{"formula": "L12 ScAl3", "sg": "Pm-3m", "case": "at 20 GPa", "xc": "LAK", "density of states within about 0.2 eV of the Fermi level [states/eV per atom]": 0.241, "mean Fermi velocity [10⁵ m/s]": 9.379}
{"formula": "rock salt lanthanum monoselenide", "xc": "r²SCAN", "density of states within about 0.2 eV of the Fermi level [states/eV per atom]": 0.565, "mean Fermi velocity [10⁵ m/s]": 7.256, "Drude plasma energy (mean over directions) [eV]": 5.673, "resistivity times mean free path, ρλ (mean over directions) [10⁻¹⁶ Ω m²]": 11.70}
{"formula": "cubic rhenium(VI) oxide", "case": "(111) in-plane biaxial strain of -1%", "xc": "LDA", "remark": "doubtful", "density of states within about 0.2 eV of the Fermi level [states/eV per atom]": 0.208}
{"formula": "A15 V₃Ge", "sg": "Pm3̄n", "xc": "WC", "density of states within about 0.2 eV of the Fermi level [states/eV per atom]": 1.483}
{"formula": "AlB2-type scandium diboride", "xc": "revPBE", "density of states within about 0.2 eV of the Fermi level [states/eV per atom]": 0.311, "mean Fermi velocity [10⁵ m/s]": 5.946}
{"formula": "Sn₂Pb", "sg": "Fm3̄m", "case": "using the PtSn₂ cell parameters", "xc": "SCAN", "remark": "doubtful", "density of states within about 0.2 eV of the Fermi level [states/eV per atom]": 0.378}
{"formula": "C15 Mo₂Zr", "sg": "Fd3̄m", "case": "(001) in-plane biaxial strain of -2.4%", "xc": "GGA-PBE", "density of states within about 0.2 eV of the Fermi level [states/eV per atom]": 0.561, "energy relative to the unstrained cell [meV/atom]": 16.01, "mean in-plane stress, positive in tension [GPa]": -5.867}
{"formula": "WTaSi", "sg": "P3m1", "xc": "r²SCAN", "density of states within about 0.2 eV of the Fermi level [states/eV per atom]": 0.489, "mean Fermi velocity [10⁵ m/s]": 6.008, "Drude plasma energy (mean over directions) [eV]": 5.382, "Drude plasma energy (in the basal plane) [eV]": 5.240, "Drude plasma energy (along c) [eV]": 5.655, "resistivity times mean free path, ρλ (mean over directions) [10⁻¹⁶ Ω m²]": 11.00}
{"formula": "WV₂CN₂", "sg": "P3m1", "xc": "r²SCAN", "density of states within about 0.2 eV of the Fermi level [states/eV per atom]": 0.206, "shear modulus (Hill average) [GPa]": 266.2, "Young's modulus (Hill average) [GPa]": 639.9, "elastic constant C11 [GPa]": 677.7, "elastic constant C12 [GPa]": 207.4, "elastic constant C13 [GPa]": 137.7}
{"formula": "SnCdS₂", "sg": "P3m1", "case": "using the CdZnS₂ cell parameters", "xc": "r²SCAN", "density of states within about 0.2 eV of the Fermi level [states/eV per atom]": 0.087}
{"formula": "hcp Hf", "sg": "P63/mmc", "xc": "revPBE", "density of states within about 0.2 eV of the Fermi level [states/eV per atom]": 0.786, "mean Fermi velocity [10⁵ m/s]": 3.719, "Drude plasma energy (mean over directions) [eV]": 4.096, "Drude plasma energy (in the basal plane) [eV]": 4.050, "Drude plasma energy (along c) [eV]": 4.187, "resistivity times mean free path, ρλ (mean over directions) [10⁻¹⁶ Ω m²]": 14.12}
{"formula": "Pt (platinum)", "case": "+1.2% shear, axes [110] and [001]", "xc": "GGA-PBEsol", "density of states within about 0.2 eV of the Fermi level [states/eV per atom]": 1.778, "mean Fermi velocity [10⁵ m/s]": 4.305, "Drude plasma energy (mean over directions) [eV]": 8.895, "resistivity times mean free path, ρλ (mean over directions) [10⁻¹⁶ Ω m²]": 3.471, "energy relative to the unstrained cell [meV/atom]": 0.484, "shear stress [GPa]": 0.939, "measured": "unstrained Pt (fcc, Fm-3m): plasma energy = 5.15 eV (optical)"}
{"formula": "VO (vanadium(II) oxide)", "sg": "Pm3̄m", "xc": "GGA-PBEsol", "density of states within about 0.2 eV of the Fermi level [states/eV per atom]": 0.597, "shear modulus (Hill average) [GPa]": 163.1, "Young's modulus (Hill average) [GPa]": 410.6, "elastic constant C11 [GPa]": 622.2, "elastic constant C12 [GPa]": 113.9, "elastic constant C44 [GPa]": 120.3}
{"formula": "ordered Hf₀.₅Zr₀.₅VN₂", "sg": "P4/mmm", "xc": "GGA-PBEsol", "density of states within about 0.2 eV of the Fermi level [states/eV per atom]": 0.719, "spin polarisation near the Fermi level [%]": 37.57, "shear modulus (Hill average) [GPa]": 160.1, "Young's modulus (Hill average) [GPa]": 397.8, "elastic constant C11 [GPa]": 473.1, "elastic constant C12 [GPa]": 220.2}
{"formula": "Rh₂Lu", "sg": "Fd3̄m", "case": "using the LuNi₂ cell parameters", "xc": "LDA", "density of states within about 0.2 eV of the Fermi level [states/eV per atom]": 0.420}
{"formula": "Ag₂YB₂C", "sg": "I4/mmm", "case": "using the YNi₂B₂C cell parameters", "xc": "r²SCAN", "density of states within about 0.2 eV of the Fermi level [states/eV per atom]": 0.207, "Drude plasma energy (mean over directions) [eV]": 5.759, "Drude plasma energy (in the basal plane) [eV]": 5.885, "Drude plasma energy (along c) [eV]": 5.498, "resistivity times mean free path, ρλ (mean over directions) [10⁻¹⁶ Ω m²]": 13.06, "resistivity times mean free path, ρλ (in the basal plane) [10⁻¹⁶ Ω m²]": 12.25}
{"formula": "CsCl-type RuSi", "sg": "Pm-3m", "xc": "LDA", "density of states within about 0.2 eV of the Fermi level [states/eV per atom]": 0.112}
{"formula": "body-centered cubic elemental sodium", "case": "+6.75% shear, axes [110] and [001]", "xc": "RPBE", "density of states within about 0.2 eV of the Fermi level [states/eV per atom]": 0.449, "mean Fermi velocity [10⁵ m/s]": 11.17, "Drude plasma energy (mean over directions) [eV]": 6.049, "resistivity times mean free path, ρλ (mean over directions) [10⁻¹⁶ Ω m²]": 14.47, "energy relative to the unstrained cell [meV/atom]": 2.964, "shear stress [GPa]": 0.395, "measured": "unstrained Na (Im-3m): plasma energy = 5.91 eV (from optical plasma edge, core polarisation neglected)"}
{"formula": "rhombohedral nickel subsulphide", "xc": "GGA-PBE", "density of states within about 0.2 eV of the Fermi level [states/eV per atom]": 0.424}
{"formula": "Li3Au", "sg": "Fm-3m", "case": "-1.5% uniaxial strain along [001]", "xc": "SCAN", "density of states within about 0.2 eV of the Fermi level [states/eV per atom]": 0.292, "mean Fermi velocity [10⁵ m/s]": 7.861, "energy relative to the unstrained cell [meV/atom]": 0.128, "uniaxial stress, positive in tension [GPa]": -0.109}
{"formula": "Al₅TaNbTi", "sg": "P4/mmm", "xc": "GGA-PBE", "remark": "doubtful", "density of states within about 0.2 eV of the Fermi level [states/eV per atom]": 0.356}
{"formula": "LaPb3", "sg": "Pm-3m", "xc": "r²SCAN", "density of states within about 0.2 eV of the Fermi level [states/eV per atom]": 0.640}
{"formula": "Ti₂TaC₃", "sg": "P3̄m1", "xc": "AM05", "density of states within about 0.2 eV of the Fermi level [states/eV per atom]": 0.257}
{"formula": "hexagonal rhenium diboride", "case": "at a pressure of 12 GPa", "xc": "r²SCAN", "density of states within about 0.2 eV of the Fermi level [states/eV per atom]": 0.193}
{"formula": "HfB₂ (hafnium diboride)", "sg": "P6/mmm", "case": "using the TiB₂ cell parameters", "xc": "GGA-PBEsol", "density of states within about 0.2 eV of the Fermi level [states/eV per atom]": 0.091, "Drude plasma energy (mean over directions) [eV]": 4.941, "Drude plasma energy (in the basal plane) [eV]": 5.122, "resistivity times mean free path, ρλ (mean over directions) [10⁻¹⁶ Ω m²]": 20.46, "resistivity times mean free path, ρλ (in the basal plane) [10⁻¹⁶ Ω m²]": 18.60, "resistivity times mean free path, ρλ (along c) [10⁻¹⁶ Ω m²]": 25.56}
{"formula": "Cu₂RhIr", "sg": "P3m1", "xc": "LDA", "density of states within about 0.2 eV of the Fermi level [states/eV per atom]": 0.914, "mean Fermi velocity [10⁵ m/s]": 3.754}
{"formula": "Pt2Si", "sg": "I4/mmm", "case": "+1.5% uniaxial strain along [100]", "xc": "vdW-DF-C09", "density of states within about 0.2 eV of the Fermi level [states/eV per atom]": 0.252, "mean Fermi velocity [10⁵ m/s]": 10.53, "energy relative to the unstrained cell [meV/atom]": 1.565, "uniaxial stress, positive in tension [GPa]": 2.014}
{"formula": "L21 GaNi₂Ta", "xc": "r²SCAN", "density of states within about 0.2 eV of the Fermi level [states/eV per atom]": 0.503, "mean Fermi velocity [10⁵ m/s]": 3.993}
{"formula": "Zn₂CaSb₂", "sg": "P3̄m1", "xc": "LDA", "density of states within about 0.2 eV of the Fermi level [states/eV per atom]": 0.046}
{"formula": "cubic niobium stannide", "xc": "LAK", "density of states within about 0.2 eV of the Fermi level [states/eV per atom]": 1.297}
{"formula": "InSc₃N", "sg": "Pm3̄m", "case": "using the La₃InN cell parameters", "xc": "AM05", "density of states within about 0.2 eV of the Fermi level [states/eV per atom]": 0.795}
{"formula": "beta-elemental tin", "case": "(001) in-plane biaxial strain of -2.4%", "xc": "PBEsol+SOC", "density of states within about 0.2 eV of the Fermi level [states/eV per atom]": 0.439, "mean Fermi velocity [10⁵ m/s]": 12.86}